the sublimation 1/2 Zn2(S2CNEt2)2(Et)2(s) → ZnC7H15NS2(g) (P21/c phase, molecular solid, 2 formula units in each primitive cell) was studied in rev-vdW-DF2 (remark: this method missed its lab check on differences between like compounds; probably too high, as the crystal has no thermal expansion or disorder), where its entropy change on sublimation at 298 K and 1 bar equals 237 J/(mol K).
The reaction RuO4 → RuO3* + O* (with further changes of bonds, opening one of the surface's Si-N bonds) on amorphous Si3N4 bearing 4.3 fluorine atoms and 4.3 NH groups per square nanometer (1.16 nm² slab cell, gas phase at 10 Pa) was studied in transition-state theory on r²SCAN+rVV10 (remark: this method missed its lab check on sticking probabilities; a higher saddle may lie on the way; an unconfirmed saddle; an upper limit; its edge-sharing tetrahedra may be unusually reactive; one patch of a glass that a learned potential made; other bonds change too; the slab has a lower form; with estimated vibrations), where its log10(r_net / s⁻¹) per site at 150 °C, competing reactions neglected equals -6.4, its log10(r_net / s⁻¹) per site at 250 °C, competing reactions neglected equals -5.2, its log10(r_net / s⁻¹) per site at 350 °C, competing reactions neglected equals -4.4 and its log10(r_net / s⁻¹) per site at 450 °C, competing reactions neglected equals -3.9.
an F atom in an interstitial site at the Σ5 (310) symmetric tilt grain boundary with tilt axis [001] in fluorite NiSi2 (Γ = 1/0.92 atoms/nm²) was studied in RPBE (remark: not checked against measurements; the fracture surfaces are metastable; the cut leaves faces that lie above the crystal's plain ones), where its ΔW_sep per solute atom (Rice-Wang), solute at the most stable site of either fracture surface, negative for embrittlement equals -1.58 eV.
Within r²SCAN, the vacancy–magnesium complex (Vac_{O}–Mg_{Si}) in alpha-quartz silicon(IV) oxide (space group P3221) (charge -2, atom: Mg with 3 O at 1.90 Å, part of the defect) (remark: the vacancy's electrons may be shared out unevenly) is found to have a ground-state partial charge on magnesium from Bader analysis of 1.64 e.
The reaction aniline → NHPh* + H* (dissociative adsorption) on Cu(111) clean surface (A = 0.88 nm² per surface cell) was studied in transition-state theory on rev-vdW-DF2//r²SCAN+rVV10 (remark: r2SCAN+rVV10 missed its lab check on barriers), where its log₁₀ of the rate of crossing the barrier from the gas, per free site, in s⁻¹, at p = 1 Torr and T = 100 °C equals -4.5, its log₁₀ of the rate of crossing the barrier from the gas, per free site, in s⁻¹, at p = 1 Torr and T = 200 °C equals -3.5, its log₁₀ of the rate of crossing the barrier from the gas, per free site, in s⁻¹, at p = 1 Torr and T = 300 °C equals -2.8, its log₁₀ of the rate of crossing the barrier from the gas, per free site, in s⁻¹, at p = 1 Torr and T = 400 °C equals -2.3, its base-10 logarithm of the rate constant (s⁻¹) at 100 °C, with the adsorbed state as the initial state equals -2.8 and its base-10 logarithm of the rate constant (s⁻¹) at 200 °C, with the adsorbed state as the initial state equals 0.5.
A free-standing [100] NW (diameter 1.17 nm) of ruthenium monoaluminide (space group Pm-3m) (24 atoms per unit cell, composition Al12Ru12, T = 300 K, transport along the wire axis) was studied in PBEsol + non-self-consistent spin-orbit coupling on rescaled r²SCAN geometries (remark: not checked against measurements; functionals differ widely on its moments), where its ballistic Landauer conductance at μ − E_F = -0.2 eV equals 15.1 G₀, its ballistic Landauer conductance at μ − E_F = -0.1 eV equals 14.3 G₀, its ballistic Landauer conductance at μ − E_F = +0.1 eV equals 13.1 G₀ and its ballistic Landauer conductance at μ − E_F = +0.2 eV equals 10.5 G₀.
Within PBEsol, polar orthorhombic (Pca21) Hf0.5Zr0.5O2 with Ti on 6.25% of the cation sites (ε_biax = -3%, (111) film, one Hf15Zr15Ti2O64 SQS, monodomain, axes: 1 long, 3 along P (P = 0 in fluorite)) (remark: not checked against measurements) is found to have a piezoelectric stress coefficient e33 of -2.23 C m⁻², a piezoelectric stress coefficient e31 of -1.24 C m⁻², a piezoelectric stress coefficient e32 of -1.97 C m⁻², a piezoelectric stress coefficient e15 of -0.19 C m⁻² and a piezoelectric stress coefficient e24 of 0.88 C m⁻².
Within r²SCAN-D4//ωB97X-D3(BJ), the NbO(OH)2 + OH dissociation channel of the isolated NbO(OH)3 molecule (remark: not checked against measurements) is found to have a bond cleavage energy at 0 K of 5.08 eV.
the elementary step MoHF5* + * → MoF5* + H* on Mo(110) was studied in optB88-vdW//rev-vdW-DF2 (remark: this method puts whole depositions too far uphill), where its energy of reaction with all species adsorbed separately equals -0.87 eV.
a short-circuited NbN(111)/HfO2(001)/NbN(111) capacitor with a polar Pca2_1 film and Nb-terminated electrodes (8-cation-layer film, NaCl-type NbN coherently strained to it, single domain, atomically abrupt interfaces, cubic fluorite as the polarization reference) was studied in PBEsol on r²SCAN+rVV10 geometries (remark: not checked against measurements), where its through-thickness electric field in the film (positive along P, negative against it) equals 3.4 MV/cm.
Within B2GP-PLYP-D3(BJ)//ωB97X-D3(BJ), the gas-phase dissociative ionization e⁻ + ZnHMe → ZnMe⁺ + H + 2 e⁻ (remark: not checked against measurements) is found to have a 0 K thermochemical limit for the reaction of 10.51 eV.
Within r²SCAN, C at the (11-23)[1-100] symmetric tilt grain boundary in hcp Ru (substituting for Ru 1.8 Å from the boundary plane, one solute atom per 0.83 nm²) (remark: this method missed its lab check) is found to have a segregation energy relative to an interstitial site in bulk Ru (negative = favorable segregation) of 0.50 eV.
Within LAK ΔSCF on r²SCAN geometries, a Ga atom (neighbours O at 1.84, 1.85 and 1.85 Å; H at 1.54 Å; nearest metal Zn at 2.90 Å; 1.54 Å from the defect) at an O vacancy holding one H (charge -1; as H on metal; the missing O was bonded to 1 In and 2 Ga; nearest metals Ga at 1.5 Å, In at 1.6 Å, Ga at 2.3 Å, Ga at 3.3 Å and Zn at 3.6 Å) in amorphous In-Ga-Zn-O (In:Ga:Zn = 1:4:1) (remark: not checked against measurements; a learned potential made the glass; metals trap two of the electrons, and in HSE06 such forms are almost never as stable as charge +1; without the cell's charged background, about 0.2 eV higher per unit of positive charge) is found to have a Ga 2p core-level binding energy shift relative to the Ga average in the defect-free film of -0.38 eV.
A Ga atom (bonded to 4 O; 3.45 Å from the defect) at interstitial H (charge -1; as a hydroxyl; nearest metals Zn at 2.5 Å, Zn at 2.6 Å, Ga at 2.9 Å, In at 3.4 Å and Ga at 3.5 Å) in amorphous In-Ga-Zn-O (In:Ga:Zn = 1:1:2) was studied in HSE06 on r²SCAN geometries (remark: such values missed their lab check; a learned potential made the glass; metals trap two of the electrons, and in HSE06 such forms are almost never as stable as charge +1), where its ⁷¹Ga C_Q equals 9.8 MHz.
A carbon vacancy defect (Vac_{C}) in 4H-carborundum (k configuration on the C sublattice, M(q = +2) = 0 μ_B, M(q = +1) = 1 μ_B) was studied in HISS (remark: this method missed its lab check), where its (+/2+) CTL above the VBM equals 2.03 eV and its (+/2+) CTL below the CBM equals 1.65 eV.
Within PBEsol, wurtzite ZnO with Li on 4.17% of the cation sites and In on 4.17% of the cation sites (stress-free, one quasi-random Zn44Li2In2O48 cell, uniform polarization reversal through the layered hexagonal structure) (remark: not checked against measurements) is found to have a polarization switching barrier of 102.4 meV per formula unit, an energy offset of the reversed-polarization state from the starting state, without dopant migration of 0.6 meV per formula unit and a spontaneous polarisation along c, taken as half the switched charge of 84.3 μC/cm2.
gaseous Hf(OMe)4(NHMe2)⁺ (doublet, in loosely held pieces, cation of: (dimethylamine)tetramethoxohafnium) was studied in ωB97X-D3(BJ) (remark: DFT may falsely share the charge between the ion's pieces), where its zero-point vibrational energy (ZPVE) equals 7.030 eV.
Within harmonic transition-state theory on optB88-vdW//rev-vdW-DF2, the reaction MoO2Cl2* + H* → MoO2Cl* + HCl* on Si-terminated tetragonal MoSi2(112) (remark: the same calculation in rev-vdW-DF2 missed its lab check on barriers; a lower path, on which other bonds change too, may exist; only an estimate, as no saddle converged) is found to have a log10 of the forward rate constant in site⁻¹ s⁻¹ at 200 °C and unit coverages of -10.5, a log10 of the forward rate constant in site⁻¹ s⁻¹ at 300 °C and unit coverages of -6.3 and a log10 of the forward rate constant in site⁻¹ s⁻¹ at 400 °C and unit coverages of -3.3.
A Ga atom (bonded to 4 O; 3.19 Å from the defect) at interstitial H (charge -1; as H on metal; nearest metals Zn at 1.7 Å, Zn at 1.8 Å, In at 2.4 Å, In at 3.2 Å and Ga at 3.2 Å) in amorphous In-Ga-Zn-O (In:Ga:Zn = 4:2:3) was studied in LAK on r²SCAN geometries (remark: such values missed their lab check; a learned potential made the glass; usually not the lowest form at this charge; includes a lasting rearrangement of the glass), where its ⁷¹Ga C_Q equals -12.3 MHz.
Within RPBE on r²SCAN geometries, slip along [010] on the (101) plane of palladium monosilicide (space group Pnma) (cut between planes with d = 1.55 Å, axes chosen so that c > a > b) (remark: not checked against measurements) is found to have an unstable stacking-fault energy, relaxed only along the normal of 912 mJ/m².
Within PBEsol, polar orthorhombic (Pca21) Hf0.75Zr0.25O2 with uncompensated vacancies on 6.25% of the O sites (stress-free, one quasi-random Hf24Zr8O60 cell, single domain, axis 1 the long one and 3 along the polarization as counted from fluorite) (remark: not checked against measurements) is found to have a piezoelectric strain coefficient d33 of -4.4 pm/V, a piezoelectric strain coefficient d31 of -0.9 pm/V, a piezoelectric strain coefficient d32 of -1.9 pm/V, a piezoelectric strain coefficient d15 of -1.2 pm/V, a piezoelectric strain coefficient d24 of 8.0 pm/V and a clamped-film piezoelectric coefficient d33,f along c of -5.37 pm/V.
a two-atom system of uncharged Xe and Ba in free space (energies in the center-of-mass system, collision at zero impact parameter, lowest state found) was studied in scalar-relativistic PBE0 (remark: not checked against measurements), where its r_min at 1 eV equals 2.882 Å, its r_min at 3 eV equals 2.516 Å, its r_min at 10 eV equals 2.129 Å, its r_min at 30 eV equals 1.777 Å, its r_min at 100 eV equals 1.383 Å and its r_min at 300 eV equals 1.047 Å.
Within r²SCAN+rVV10//PBE0-D3(BJ), the gas-phase reaction CH3C(CH2)CH3 → CH3C(CH2)CH2 + H is found to have a ΔH_rxn at 298 K of 346.5 kJ/mol.
Within r²SCAN+rVV10, amorphous InGaZnO4 bearing 6.9 OH per nm², with adsorbed TaCl5 (adsorbed as the whole molecule, 0.86 per square nanometre) (remark: one small patch, and a learned potential made the glass; the surface is metastable, as it has a lower form; at best metastable, as a reacted form is lower in r2SCAN+rVV10; a bond of the surface opens) is found to have a deformation energy of the surface of 3.72 eV, an adsorbate deformation energy of 2.22 eV, an adsorbate-surface interaction energy relative to the deformed fragments of -8.78 eV, a nonlocal dispersion contribution to the adsorption energy of -0.48 eV, an adsorption-induced change in zero-point energy of 0.02 eV and a highest normal-mode wavenumber of the adsorbate in the harmonic approximation of 382 cm-1.